Calculated properties

Within DFT-r2SCAN, La2Ni3PdGe4 [P-4m2] is found to have a volume-normalised absorption cross-section of a small spherical particle in water over 400–700 nm of 20 μm²/μm³ and a volume-normalised absorption cross-section of a small spherical particle in water over 700–1350 nm of 7.4 μm²/μm³.

Within DFT-r2SCAN, orthorhombic KSr2TaO5 [Immm, no. 71] is found to have a pressure derivative of the band gap of 5.8 meV/GPa, a calculated volumetric deformation potential of the energy gap of -0.60 eV, a calculated direct band gap deformation potential ∂Eg,dir/∂ln V of -0.49 eV and a modulus of hydrostatic compression of 104 GPa.